[r²SCAN+rVV10] OH-covered SiO₂ (101) surface (α-cristobalite model) with 4.9 (Si-O)3Si-OH groups per nm², etch step (*CH2)(*O)2SiF + H(g) → (*O)2SiF• + *CH3 (H• breaking the Si-C back bond, from the C side; CH2 in place of one of the site's O neighbours), 1.63 nm² supercell (remark: the product probably lies well above its usual form): bond distance of the new C–H bond in the final state = 1.10 Å
[r²SCAN+rVV10] Si(100)-(2×1), with one F on each dimer atom, etch step (*Si)2(*SiF)CF + HF(g) → (*Si)(*SiF)CHF + *SiF (HF breaking the C-Si back bond; C in place of the reacting Si atom), 1.18 nm² cell: bond length d_C–H in the product for the bond formed in the reaction = 1.09 Å, bond length d_Si–F in the product for the bond formed in the reaction = 1.63 Å